DFT results

With WC, we obtain for wurtzite gallium(III) phosphide in #186 an orientationally averaged effective hole mass (harmonic average) of 0.250 m₀. When GaP (F-43m) is measured, the hole mass is 0.5 m_e (mean value).
With GGA-PBEsol, we obtain for SnGeSTe in R3m (remark: doubtful) an orientationally averaged effective hole mass (harmonic average) of 0.234 m₀.
With mBJ, we obtain for tantalum(V) oxide (Ta2O5) in #65 (remark: doubtful) an orientationally averaged effective hole mass (harmonic average) of 2.801 m₀.
Calculations on ordered W0.75Mo0.25O3 in #75 with GGA-PBE (remark: doubtful) yield an orientationally averaged effective hole mass (harmonic average) of 2.543 m₀.
Calculations on ordered Cd0.5Zn0.5Te in #115 (+1.6% axial strain along [001] at fixed cross-section) with PBEsol+D3(BJ) yield an orientationally averaged effective hole mass (harmonic average) of 0.179 m₀, a strain energy Es of 1.664 meV atom⁻¹ and an axial stress under uniaxial loading (tensile positive) of 1.047 GPa.
With PBE+D3(BJ), we obtain for AlB5N6 in #38 (remark: doubtful) an orientationally averaged effective hole mass (harmonic average) of 1.125 m₀.
With GGA-PBE, we obtain for RbAlSiO4 in P63 (remark: doubtful) an orientationally averaged effective hole mass (harmonic average) of 1.937 m₀.
Calculations on ordered In0.4Ga0.2Al0.4N in #8 with GGA-PBE (remark: doubtful) yield an orientationally averaged effective hole mass (harmonic average) of 0.382 m₀.
Calculations on ordered Mg0.5Zn0.5O in #8 (+2.4% axial strain along [010] at fixed cross-section) with r²SCAN (remark: doubtful) yield an orientationally averaged effective hole mass (harmonic average) of 1.045 m₀.
Calculations on ordered W0.5Mo0.5S0.5TeSe0.5 in #31 (biaxially strained by +2.4% in the (010) plane) with PBE+D3(BJ) yield an orientationally averaged effective hole mass (harmonic average) of 0.920 m₀, a strain energy Es of 13.97 meV atom⁻¹ and a half-trace of the in-plane stress tensor (compression negative) of 4.360 GPa.
Calculations on ordered Cd0.25Zn0.75O in #8 (biaxially strained by +1% in the (100) plane) with GGA-PBEsol (remark: doubtful: the gap is so narrow that the bands may be inverted) yield an orientationally averaged effective hole mass (harmonic average) of 0.211 m₀.
With GLLB-SC, we obtain for K2CaC2O6 in #166 (uniaxially strained by +4.5% along [1-100]) (remark: doubtful) an orientationally averaged effective hole mass (harmonic average) of 2.905 m₀.
With GGA-PBE, we obtain for ordered AgGa0.5Al0.5S2 in #39 (remark: doubtful) an orientationally averaged effective hole mass (harmonic average) of 0.963 m₀.
With r²SCAN+rVV10, we obtain for Al4PAsSb2 in Cm an orientationally averaged effective hole mass (harmonic average) of 0.251 m₀.
With PBE+D4, we obtain for 4H-zinc(II) sulfide (ε_biax = +1.6% in the (10-10) plane, all other strains zero) an orientationally averaged effective hole mass (harmonic average) of 0.427 m₀. Experiment gives unstrained ZnS (phase not stated) a hole mass of 0.58 m_e (300 K, zincblende and wurtzite not distinguished).
Calculations on α-lead monoxide (biaxially strained by +0.75% in the (001) plane) with vdW-DF-cx (remark: doubtful) yield an orientationally averaged effective hole mass (harmonic average) of 2.559 m₀.